Computed values

DFT (PBEsol) predicts that W2RuPt (space group P4/mmm) has a volume of 15 Å³ per atom.

r2SCAN+D3(BJ)-ATM predicts that Y3As2Bi (space group P-3m1) ((0001)-plane biaxial strain: +1.6%) has a density of states within about 0.2 eV of the Fermi level of 0.141 states/eV per atom, an energy relative to the unstrained cell of 5.394 meV/atom and a mean in-plane stress, positive in tension of 1.996 GPa.

r2SCAN meta-GGA predicts that KNaNb2O6 (space group Pm) (-0.75% biaxial strain in the (001) plane) (remark: without LO-TO splitting) has a highest zone-center phonon of 871 cm⁻¹.

optB88-vdW predicts that Zr2Ir3Cd2 (space group R-3m) has a density of states within about 0.2 eV of the Fermi level of 0.499 states/eV per atom.